Calculations on the (010) surface of β-ZrSi (space group Cmcm) (19.9 Å film) with GGA-PBE yield a work function Φ of 3.22 eV.

With GGA-PBEsol, we obtain for a (111) slab of tungsten (W) (7.3 Å film) a work function Φ of 4.37 eV. Experimentally, the (111) surface of W (Im-3m) has a work function of 4.47 eV (bcc, single crystal, (111) face, field emission retarding potential).

Calculations on beta-diantimony tetroxide(100) surface (8.7 Å film) with rSCAN yield a work function Φ of 5.41 eV.

Calculations on a thin (001)-oriented layer of scandium antimonide (ScSb) (about 12 Å thick, with Y for the outermost Sc) with GGA-PBE yield a work function Φ of 4.10 eV.

Calculations on Al₂Cu(101̄0) surface (space group P3̄m1, no. 164) (14.7 Å film) with r²SCAN yield a work function Φ of 4.29 eV.

Calculations on Ni₂MnGa(100) surface (space group I4/mmm, no. 139) (3.7 Å film) with GGA-PBE yield a work function Φ of 4.27 eV.

Calculations on α-thorium disilicide(110) surface (4.3 Å film) with r2SCAN+SOC yield a work function Φ of 3.64 eV.

With WC, we obtain for TiMo₅(100) surface (space group P2/m, no. 10) (8.3 Å film) a work function Φ of 3.40 eV.